| Compound | System | Theory | Remark | Result |
|---|---|---|---|---|
| Al(C2H5)3 adsorbed on Al/Ni-terminated NiAl(110) precovered with 6.4 CO per nm² | 0.94 nm² cell | r2SCAN+rVV10//rev-vdW-DF2 | the same calculation in rev-vdW-DF2 missed its lab check on clean surfaces | Ead (negative = bound) -0.87 eV |
| a-InGaZnO (In:Ga:Zn = 5:1:6) | O atom (bonded to 2 In and 1 Zn; 2.76 Å from the defect) at an O vacancy holding one H (charge -1; as H on metal; the missing O was bonded to 3 In; nearest metals In at 1.9 Å, In at 2.2 Å, In at 2.4 Å, In at 2.5 Å and Ga at 3.6 Å) | HSE06 on r2SCAN geometries | such values missed their lab check; a learned potential made the glass; it may ionize in a larger cell; metals trap two of the electrons, and in HSE06 such forms are almost never as stable as charge +1; includes a lasting rearrangement of the glass | nuclear quadrupole coupling constant C_Q of ¹⁷O 5.54 MHz |
| Zn-segregated Mo(001)/TiN(001) coincidence interface | most stable site, one solute atom per 0.79 nm², matched at 8:9 surface cells, rotated by 45°, TiN strained by -0.7% and -0.7% | r²SCAN | an idealized interface, with no sites tried inside the TiN | distance between the zinc solute and its closest titanium neighbor 2.64 Å; distance between the zinc solute and its closest molybdenum neighbor 2.65 Å; distance between the zinc solute and its closest nitrogen neighbor 3.42 Å; Bader charge of solute Zn -0.59 e; Voronoi atomic volume of segregated Zn 15.5 Å³ |
| gaseous Zr(NH2)(NMe2)3 | - | PBE0-D3(BJ) | - | d_min(Zr-N), central atom to ligand 2.043 Å; d_max(Zr-N), center to ligand 2.070 Å; central Zr atomic charge from intrinsic atomic orbitals 1.41 e; Q_Bader of the central Zr 2.41 e |
| gaseous RhOBr⁺ | quartet, cation of: bromooxorhodium | ωB97X-D3(BJ) | a ground state's spin is unsure | q_Hirshfeld(Rh) 0.82 e; q_Hirshfeld(O) -0.07 e; q_Hirshfeld(Br) 0.24 e; Rh Hirshfeld spin population 1.45; O Hirshfeld spin population 0.95; Br Hirshfeld spin population 0.60 |
| Co_3 on monolayer h-BN | lowest form found, unreacted with the surface | r2SCAN+rVV10 | this method missed its lab check; the reference is hcp Co, though this method puts fcc lower | formation energy per atom with respect to bulk metal 3.05 eV |
| gas-phase dissociation tBuI⁻ (in loosely held pieces) → tBu⁻ + I | parent molecule: tert-butyl iodide | ωB97M-V//ωB97X-D3(BJ) | not checked against measurements | D(0 K) 3.27 eV |
| pristine molybdenum (110) substrate | C atom (in C5H5; bonded to H and 2 C, and to Mo of the surface) of the adsorbed product of the step RuCp2 → Ru(C5H5)* + C5H5*, coverage 0.89 per nm² | RPBE ΔSCF on r2SCAN+rVV10 geometries | not checked against measurements; the product may have lower forms | work-function-corrected C 1s BE shift (adsorbate-free surface Φ added) relative to C bonded to H, 2 C and Ru in gas-phase Ru(C5H5)2 -1.51 eV |
| wurtzite GaN alloyed with Li and Hf at 4.17% and 8.33% of the cation sites, respectively | stress-free, one quasi-random Ga42Hf4Li2N48 cell | r2SCAN+rVV10 | not checked against measurements | static k value perpendicular to the c-axis at fixed strain 9.97; static dielectric tensor component ε33 at fixed strain 11.39 |
| yttrium aluminum garnet (Y3Al5O12) | As(i) center | DD-RSH-CAM | a lower state may be missing; the host's gap may be too wide; this method missed its lab check | transition level ε(+1/+3) measured from the VBM 4.73 eV; transition level ε(+1/+3) measured down from the CBM 3.36 eV; transition level ε(-1/+1) measured from the VBM 5.66 eV; transition level ε(-1/+1) measured down from the CBM 2.43 eV |
| free pair of neutral fluorine and bismuth atoms | lowest electronic state found, relative to the separate atoms | scalar-relativistic MP2 | not checked against measurements; lacks spin-orbit coupling, which matters here | interaction energy at a separation of 0.9 Å 149.6 eV; interaction energy at a separation of 1 Å 93.78 eV; interaction energy at a separation of 1.1 Å 56.89 eV; interaction energy at a separation of 1.2 Å 33.26 eV; interaction energy at a separation of 1.3 Å 18.34 eV; interaction energy at a separation of 1.4 Å 9.031 eV |
| β-Si3N4(0001) terminated with 6.0 NH2 and 6.0 NH groups per nm² | reaction N-H* + SiH(NMe2)3 → N-SiH(NMe2)2* + HNMe2 (first ligand exchange), 1.50 nm² cell | ωB97M-V//r2SCAN+rVV10 | r2SCAN+rVV10 missed its lab check on barriers | forward reaction barrier from the adsorbed state 1.58 eV; transition-state energy relative to the separated reactants 0.91 eV; reverse barrier height with respect to the products in their adsorbed state 1.85 eV; energetic span of the reaction path, desorption included (largest rise from any state to a later one) 1.58 eV |
| amorphous SiO2 (OH/Si = 1/6, modeled as Si36O75H6) | one Kr atom, at one cell's bottleneck, centred 0.87 Å from the nearest atom of the undisturbed glass, closest contact Kr to H 2.74 Å | r2SCAN+rVV10 | the glass is a bond-switching model | length of the jump through the saddle point 5.8 Å; maximum displacement of any glass atom between the initial and final states of the hop 1.1 Å; migration energy Em for that individual jump from its shallower side, computed with coarser settings 0.52 eV; saddle-point energy of that single hop relative to its lower-energy endpoint (lower-precision settings) 1.12 eV |
| a free-standing (01-11) film of 6 cation layers cut from hexagonal (P-3m1) La2O3 | indexed on a 3.9 × 3.9 × 6.1 Å cell, 2×1 cell, with 5 H2O taken up on each face per 55 Å² cell | one-shot HSE06 on r2SCAN+rVV10 orbitals and geometries | not checked against measurements; sensitive to the arrangement of H; the k-mesh can miss a band edge | E_vac − E_VBM averaged over both surfaces 6.55 eV; depth of the conduction band minimum below the vacuum level, averaged over both faces 1.13 eV; computed band-gap energy (counting any surface states) 5.43 eV |
| MeSH adsorbed on bare Si(100), with buckled dimers (p(2×2)) | coverage 0.85 per nm², reacted: split into CH3S (on Si) and H (on Si), 1 S-H bond opened | RPBE-D3//r2SCAN+rVV10 | the same calculation in r2SCAN+rVV10 missed its lab check; other products may be lower | adsorption energy of the reacted state relative to the gas-phase molecule (negative if exothermic) -2.39 eV |
| an isolated pair of neutral Ti and In atoms | lowest electronic state found, classical scattering by the repulsive part of the potential, Ti striking In at rest, by laboratory energy | scalar-relativistic r2SCAN | not checked against measurements | Sn(E = 142 eV) 263 eV Å²; Sn(E = 425 eV) 471 eV Å²; Sn(E = 1417 eV) 831 eV Å²; Sn(E = 4251 eV) 1280 eV Å² |
| the gas-phase reaction Se(OiPr)2 → Se(OH)(OiPr) + propene | - | r2SCAN-D4//PBE0-D3(BJ) | not checked against measurements | ΔH_rxn at 298 K 77.7 kJ mol⁻¹ |
| a-InGaZnO (In:Ga:Zn = 1:2:1) | In atom (neighbours O at 2.09, 2.11, 2.16, 2.18 and 2.27 Å; nearest metal Ga at 2.97 Å; 3.97 Å from the defect) at an O vacancy holding one H (charge 0; as H on metal; the missing O was bonded to 1 In, 1 Ga and 1 Zn; nearest metals In at 2.0 Å, Zn at 2.1 Å, Ga at 2.5 Å, Ga at 3.2 Å and Zn at 3.5 Å) | r²SCAN | not checked against measurements; a learned potential made the glass; this method's Ga and In couplings were 30 to 70% too small in two measured radicals; the isotropic part lacks core polarization; this form is never the stable one in HSE06 | A_iso(¹¹⁵In) -43.3 MHz; ¹¹⁵In hyperfine coupling tensor principal component (smallest in magnitude) -41.4 MHz; principal ¹¹⁵In hyperfine coupling constant of intermediate magnitude -42.5 MHz; ¹¹⁵In hyperfine coupling tensor principal component (largest in magnitude) -46.0 MHz |
| Ir(111)-(2×2) with 0.25 ML of O in fcc sites | O atom (in C3H5O; bonded to C, and to Ir of the surface) of reacted EtCOOH (split into C3H5O (on Ir and O) and OH (on Ir)), coverage 0.98 per nm² | r2SCAN ΔSCF on r2SCAN+rVV10 geometries | its lab check passed, but had no case like this; other products may be lower | O 1s BE (vs. EF, one-point calibration to experiment) 531.10 eV |
| the gas-phase reaction SiCl2(CH3)2 → SiClCH3 + CH3Cl | - | r2SCAN-D4//PBE0-D3(BJ) | not checked against measurements | ΔrH(298 K) 384.7 kJ mol⁻¹ |
| AlMe3 adsorbed on bare MgO(100) | coverage 0.71 per nm², intact | HSE06-D3//r2SCAN+rVV10 | not checked against measurements; counts from the monomer, though the vapour can be largely dimers | energy of adsorption, negative when adsorption is favorable -2.31 eV |
| Al2O3(0001) (α phase, clean surface) | surface Al atom (bonded to 5 O; 0.6 Å below the adsorbate-free surface's top heavy atom) beside reacted ZnMe2 (split into CH3Zn (on O) and CH3 (on Al)), coverage 0.73 per nm² | r2SCAN ΔSCF on r2SCAN+rVV10 geometries | its lab check passed, but had no case like this; its calibration, in a metal, may not carry over; other products may be lower | Al 2p3/2 core-level binding energy (CLBE, from the surface's pre-adsorption vacuum level, aligned to one measured peak) 78.49 eV |
| hydrogenated amorphous silicon carbide (SiC:H) with 42% H (modelled as Si40C44H60) | reaction Si-Si + H2O → Si-OH + H-Si of one molecule with one Si-Si bond, at one 2.4 Å bond picked for a low transition state, with the attacked Si bonded to 3 C and 1 Si, and the leaving Si to 3 C and 1 Si at angles of 96°, 101° and 118° to the bond | rev-vdW-DF2 on r2SCAN+rVV10 geometries | not checked against measurements; the glass is a bond-switching model | E(pre-reaction complex) − E(empty glass) − E(free molecule) -0.38 eV |
| amorphous In2O3 (a-In2O3) | In atom (neighbours O at 2.09, 2.11, 2.16, 2.17 and 2.24 Å; nearest metal In at 3.06 Å; 2.25 Å from the defect) at an O vacancy (charge +1; the missing O was bonded to 4 In; nearest metals In at 2.0 Å, In at 2.3 Å, In at 2.4 Å, In at 2.8 Å and In at 4.0 Å) | HSE06 on r2SCAN geometries | not checked against measurements; a learned potential made the glass; it may ionize in a larger cell; this method's Ga and In couplings were 30 to 70% too small in two measured radicals; the isotropic part lacks core polarization; this form is never the stable one in HSE06 | A_iso(¹¹⁵In) 313 MHz; ¹¹⁵In hyperfine coupling tensor principal component (smallest in magnitude) 286 MHz; principal ¹¹⁵In hyperfine coupling constant of intermediate magnitude 290 MHz; ¹¹⁵In hyperfine coupling tensor principal component (largest in magnitude) 364 MHz |